Calculated properties

Formula & Symmetry & Case & Theory & Remark & Result \\
\hline
cubic Al3Sc & Pm-3m & Ga in solid solution, rich conditions defined by equilibrium with the elemental solids or by vacancy formation energies falling to zero, other intermetallic or compound phases disregarded & optB86b-vdW on r²SCAN geometries & the same calculation in r2SCAN missed its lab check & equilibrium activation energy for diffusion by the Al vacancy mechanism, relative to its most stable site (Al-rich limit) 2.37 eV; equilibrium activation energy Q for diffusion via Al vacancies in the Sc-rich limit, measured from its lowest-energy site 1.73 eV \\
tetragonal CuAl2 & I4/mcm & Cr in solid solution, rich conditions defined by equilibrium with the elemental solids or by vacancy formation energies falling to zero, other intermetallic or compound phases disregarded & r2SCAN meta-GGA & this method missed its lab check; this route is in doubt & equilibrium activation energy Q for diffusion via Al vacancies in the Cu-rich limit, measured from its lowest-energy site 1.70 eV; equilibrium activation energy for diffusion by the Al vacancy mechanism, relative to its most stable site (Al-rich limit) 1.94 eV \\
tetragonal TiAl3 & I4/mmm & Sn in solid solution, rich conditions defined by equilibrium with the elemental solids or by vacancy formation energies falling to zero, other intermetallic or compound phases disregarded & r2SCAN meta-GGA & this method missed its lab check; this route is in doubt & equilibrium activation energy Q for diffusion via Al vacancies in the Ti-rich limit, measured from its lowest-energy site 2.71 eV; equilibrium activation energy for diffusion by the Al vacancy mechanism, relative to its most stable site (Al-rich limit) 3.29 eV \\